DFT results

amorphous In-Ga-Zn oxide (In:Ga:Zn = 4:2:3), O atom (bonded to 2 In and 2 Zn; 3.54 Å from the defect) at interstitial H (charge +1; as a hydroxyl; nearest metals Zn at 2.5 Å, In at 2.6 Å, Ga at 2.6 Å, In at 3.3 Å and Ga at 3.4 Å) / r2SCAN (remark: not checked against measurements; a learned potential made the glass; includes a lasting rearrangement of the glass; without the cell's charged background, about 0.2 eV higher per unit of positive charge; with the core hole its sign may differ) / initial-state O 1s core-level shift (CLS) from the mean O binding energy in the defect-free film: -0.03 eV / change in the atom's initial-state O 1s binding energy on introducing the defect: -0.08 eV
amorphous indium gallium zinc oxide with an atomic ratio of In:Ga:Zn = 3:1:2, O atom (bonded to 3 In and 1 Ga; 3.26 Å from the defect) at interstitial H (charge -1; as a hydroxyl; nearest metals In at 2.6 Å, In at 2.7 Å, In at 3.0 Å, In at 3.0 Å and In at 3.1 Å) / r2SCAN (remark: not checked against measurements; a learned potential made the glass; the structure isn't a minimum in HSE06; it may ionize in a larger cell; metals trap two of the electrons, and in HSE06 such forms are almost never as stable as charge +1; includes a lasting rearrangement of the glass; without the cell's charged background, about 0.2 eV higher per unit of positive charge; with the core hole its sign may differ) / initial-state O 1s core-level shift (CLS) from the mean O binding energy in the defect-free film: 0.48 eV / change in the atom's initial-state O 1s binding energy on introducing the defect: -0.12 eV
amorphous indium gallium zinc oxide with an atomic ratio of In:Ga:Zn = 2:1:2, O atom (bonded to 3 In; to 3 In and 1 Ga without the defect; 3.32 Å from the defect) at an O vacancy holding one H (charge -1; as H on metal; the missing O was bonded to 3 In and 1 Ga; nearest metals Ga at 1.6 Å, In at 2.2 Å, In at 2.4 Å, In at 2.5 Å and Ga at 3.4 Å) / r2SCAN (remark: not checked against measurements; a learned potential made the glass; it may ionize in a larger cell; metals trap two of the electrons, and in HSE06 such forms are almost never as stable as charge +1; includes a lasting rearrangement of the glass; without the cell's charged background, about 0.2 eV higher per unit of positive charge; with the core hole its sign may differ) / initial-state O 1s core-level shift (CLS) from the mean O binding energy in the defect-free film: -0.18 eV / change in the atom's initial-state O 1s binding energy on introducing the defect: -0.17 eV
amorphous indium gallium zinc oxide with an atomic ratio of In:Ga:Zn = 10:1:1, O atom (bonded to 2 In and 1 Zn; to 3 In and 1 Zn without the defect; 2.72 Å from the defect) at an O vacancy (charge +2; the missing O was bonded to 3 In; nearest metals In at 2.4 Å, In at 2.6 Å, In at 2.9 Å, In at 2.9 Å and Zn at 3.2 Å) / r2SCAN (remark: not checked against measurements; a learned potential made the glass; without the cell's charged background, about 0.2 eV higher per unit of positive charge; with the core hole its sign may differ) / initial-state O 1s core-level shift (CLS) from the mean O binding energy in the defect-free film: 0.13 eV / change in the atom's initial-state O 1s binding energy on introducing the defect: -0.13 eV
a-InGaZnO4 (low density, 5.53 g/cc), O atom (bonded to 3 In and 1 Zn; 3.76 Å from the defect) at an O vacancy holding one H (charge -1; as H on metal; the missing O was bonded to 3 In and 1 Zn; nearest metals In at 1.7 Å, Zn at 2.0 Å, In at 2.5 Å, In at 2.7 Å and In at 2.8 Å) / r2SCAN (remark: not checked against measurements; a learned potential made the glass; it may ionize in a larger cell; metals trap two of the electrons, and in HSE06 such forms are almost never as stable as charge +1; without the cell's charged background, about 0.2 eV higher per unit of positive charge; with the core hole its sign may differ) / initial-state O 1s core-level shift (CLS) from the mean O binding energy in the defect-free film: -0.01 eV / change in the atom's initial-state O 1s binding energy on introducing the defect: -0.25 eV
amorphous indium gallium zinc oxide with an atomic ratio of In:Ga:Zn = 5:1:6, O atom (bonded to 2 In and 2 Zn; 2.82 Å from the defect) at an O vacancy holding one H (charge +1; as H on metal; the missing O was bonded to 1 In, 1 Ga and 2 Zn; nearest metals Ga at 1.8 Å, Zn at 2.0 Å, In at 2.1 Å, Zn at 2.7 Å and Zn at 3.0 Å) / r2SCAN (remark: not checked against measurements; a learned potential made the glass; without the cell's charged background, about 0.2 eV higher per unit of positive charge; with the core hole its sign may differ) / initial-state O 1s core-level shift (CLS) from the mean O binding energy in the defect-free film: -0.14 eV / change in the atom's initial-state O 1s binding energy on introducing the defect: 0.20 eV
amorphous indium gallium zinc oxide with an atomic ratio of In:Ga:Zn = 3:1:1, O atom (bonded to 2 In and 1 Ga; 2.76 Å from the defect) at an O vacancy holding two H (charge 0; as two H on metals; the missing O was bonded to 3 In and 1 Ga; nearest metals Ga at 1.8 Å, In at 2.3 Å, In at 2.7 Å, In at 2.7 Å and In at 3.4 Å) / r2SCAN (remark: not checked against measurements; a learned potential made the glass; with the core hole its sign may differ) / initial-state O 1s core-level shift (CLS) from the mean O binding energy in the defect-free film: -0.35 eV / change in the atom's initial-state O 1s binding energy on introducing the defect: -0.27 eV
amorphous InGaO_x (In/Ga = 1/1), O atom (bonded to 4 In; 3.28 Å from the defect) at an O vacancy (charge 0; the missing O was bonded to 3 In; nearest metals In at 1.8 Å, In at 2.0 Å, In at 2.0 Å, Ga at 3.2 Å and In at 3.6 Å) / r2SCAN (remark: not checked against measurements; a learned potential made the glass; with the core hole its sign may differ) / initial-state O 1s core-level shift (CLS) from the mean O binding energy in the defect-free film: 0.13 eV / change in the atom's initial-state O 1s binding energy on introducing the defect: 0.07 eV
amorphous In-Ga-Zn oxide (In:Ga:Zn = 2:2:1), O atom (neighbours Ga at 1.91 Å (which has 4 O), Ga at 1.96 Å (5 O), Zn at 1.96 Å (5 O), Zn at 2.23 Å (3 O); 3.18 Å from the defect) at interstitial H (charge -1; as H on metal; nearest metals Zn at 1.6 Å, In at 2.0 Å, In at 3.3 Å, Ga at 3.4 Å and In at 3.6 Å) / r2SCAN (remark: not checked against measurements; a learned potential made the glass; usually not the lowest form at this charge; includes a lasting rearrangement of the glass; without the cell's charged background, about 0.2 eV higher per unit of positive charge; with the core hole its sign may differ) / initial-state O 1s core-level shift (CLS) from the mean O binding energy in the defect-free film: 0.54 eV / change in the atom's initial-state O 1s binding energy on introducing the defect: 0.37 eV
amorphous indium gallium zinc oxide with an atomic ratio of In:Ga:Zn = 1:3:6, O atom (bonded to 2 Ga and 1 Zn; 3.08 Å from the defect) at an O vacancy (charge 0; the missing O was bonded to 1 In, 1 Ga and 1 Zn; nearest metals Ga at 1.7 Å, In at 1.8 Å, Zn at 2.5 Å, Zn at 3.3 Å and Zn at 3.5 Å) / r2SCAN (remark: not checked against measurements; a learned potential made the glass; with the core hole its sign may differ) / initial-state O 1s core-level shift (CLS) from the mean O binding energy in the defect-free film: -0.08 eV / change in the atom's initial-state O 1s binding energy on introducing the defect: -0.15 eV
amorphous indium gallium zinc oxide with an atomic ratio of In:Ga:Zn = 3:2:1, O atom (bonded to 2 In and 1 Ga; 3.81 Å from the defect) at an O vacancy holding one H (charge -1; as H on metal; the missing O was bonded to 2 In, 1 Ga and 1 Zn; nearest metals Ga at 2.1 Å, In at 2.1 Å, Zn at 2.4 Å, In at 2.5 Å and In at 3.6 Å) / r2SCAN (remark: not checked against measurements; a learned potential made the glass; metals trap two of the electrons, and in HSE06 such forms are almost never as stable as charge +1; includes a lasting rearrangement of the glass; without the cell's charged background, about 0.2 eV higher per unit of positive charge; with the core hole its sign may differ) / initial-state O 1s core-level shift (CLS) from the mean O binding energy in the defect-free film: 0.09 eV / change in the atom's initial-state O 1s binding energy on introducing the defect: -0.45 eV
amorphous InZnO_x (In/Zn = 1/5), O atom (neighbours Zn at 1.93 Å (which has 4 O), Zn at 1.95 Å (3 O), In at 2.01 Å (5 O); 2.89 Å from the defect) at an O vacancy holding one H (charge +1; as H on metal; the missing O was bonded to 4 Zn; nearest metals Zn at 1.8 Å, Zn at 1.8 Å, Zn at 2.4 Å, Zn at 2.9 Å and Zn at 3.1 Å) / r2SCAN (remark: not checked against measurements; a learned potential made the glass; without the cell's charged background, about 0.2 eV higher per unit of positive charge; with the core hole its sign may differ) / initial-state O 1s core-level shift (CLS) from the mean O binding energy in the defect-free film: -0.90 eV / change in the atom's initial-state O 1s binding energy on introducing the defect: -0.87 eV